Simulation summary

Task: estimate the HISS result for a Ge DB (Ge_2Si back-bonded) near SiO2/relaxed Si0.25Ge0.75(001) (0.5 Å into the Si0.25Ge0.75 from interface 2, total charge 0, reaction: Ge• + H2O → Ge-OH + H) (remark: one path at one site in one model; the bonds that change differ from those named; the released atom ends up bonded, not free; may include a change elsewhere in the stack; not checked against measurements).
Answer: energy of the transition state with respect to the neutral dangling bond plus free H2O 1.23 eV and ΔEFS vs. DB⁰ + H2O(g) 0.20 eV